Calculated properties

HfTaN2 in Pbcm, dilute C impurity by DFT-r2SCAN -> E_sol(C_N) -0.99 eV, enthalpy of solution of C substituting for N at the solubility limit 0.01 eV, relaxation volume of C on the N site 1.3 Å^3
GdMg2Sn in P4/mmm, (001) surface by RPBE -> DFT-RPBE COOH adsorption energy -1.05 eV, DFT-RPBE HCOO adsorption energy -2.85 eV, RPBE adsorption energy difference (COOH minus HCOO) 1.799 eV
Ag24CuSb7O32 in P1 by DFT-r2SCAN -> bulk modulus K 95 GPa
PdSi15B8P8 in C2, (100) surface by DFT-r2SCAN -> surface energy γ 1.47 J m⁻²
Cr4Ni15Ga in I4/m by DFT-r2SCAN -> formation energy -0.03 eV atom⁻¹
chalcopyrite cadmium germanium phosphide by DFT-r2SCAN -> density ρ 4.57 g/cm3, decomposition energy ΔEd (compound minus competing phases) -18 meV atom⁻¹, E_coh per atom 3.10 eV atom⁻¹ [observed: density 4.626 g/cm³ (chalcopyrite, single crystal, directly measured density)]
brannerite-type zinc metavanadate by DFT-r2SCAN -> formation energy -2.33 eV atom⁻¹
half-Heusler MgNiBi in F-43m, (110) face, sites: 2 by RPA, on RPBE's structures -> CO adsorption energy (RPA) -1.43 eV
BaBi2O4 in C2/m by DFT-r2SCAN -> electronic dielectric constant 4.69
BaSrZr2O6 in Cmmm by DFT-r2SCAN -> density ρ 5.78 g/cm3, decomposition energy ΔEd (compound minus competing phases) 22 meV atom⁻¹, E_coh per atom 6.80 eV atom⁻¹
ordered Hf0.875Zr0.125O2 in P-1, (11-3) face by DFT-r2SCAN -> surface energy γ 1.24 J m⁻²
spinel cobalt orthotitanate in Fd-3m by DFT-r2SCAN -> calculated direct band gap 0.88 eV
PbZr4S8 in R-3m by r²SCAN+rVV10 -> formation energy -1.63 eV atom⁻¹
Ni15Zn4Al in P4/mmm, (115) surface by DFT-r2SCAN (remark: on (115), O next to Al, H to Al and Ni) -> dissociative adsorption barrier of gas-phase H2O (r2SCAN) 0.17 eV, dissociation barrier of adsorbed H2O (r2SCAN) 0.56 eV, DFT-r2SCAN transition-state energy for bond cleavage in H2O 0.17 eV
Ti6CO2 in P-31m by DFT-r2SCAN -> {0001} Wulff area fraction 12.5 %
Co2Si-type distrontium germanide, (001) face by DD-RSH-CAM, as a correction to r²SCAN (remark: about 0.3 eV less on a face of like energy) -> E_vac − E_CBM (DD-RSH-CAM) 1.79 eV, DD-RSH-CAM ionization potential of the most stable surface 2.54 eV
ordered Hg0.25Zn0.75S in Pmn21, Au_{Zn} center by the study of a defect (r²SCAN, against HSE06's band edges, with one trapped carrier's self-interaction removed) -> mid-gap defect formation energy in the most favourable chemical-potential limit 1.13 eV
Ni3RhGe4 in P21/m, (10-2) surface, no spin by RPBE -> surface energy γ 1.15 J m⁻²
AgMg2InS4 in I-42m by r²SCAN+rVV10 -> density ρ 3.55 g/cm3, decomposition energy ΔEd (compound minus competing phases) 30 meV atom⁻¹, E_coh per atom 3.82 eV atom⁻¹
CaPb3Se4 in Cmmm by DFT-HSE06 -> calculated electronic band gap 0.96 eV
Pt2Ga in Pmma by DFT-r2SCAN -> shear elastic modulus 74 GPa, elastic modulus 199 GPa
ErPtCu4 in R3m by DFT-r2SCAN -> bulk modulus K 139 GPa
ordered AlSb0.5P0.5 in I-42d, Na_{i} center by the study of a defect (r²SCAN, against HSE06's band edges) -> mid-gap defect formation energy in the most favourable chemical-potential limit 1.27 eV, midgap interstitial formation energy E_form relative to the elemental phase 0.61 eV
cristobalite-like GeSe2 in I-42d by r²SCAN+rVV10 -> bulk modulus K 23 GPa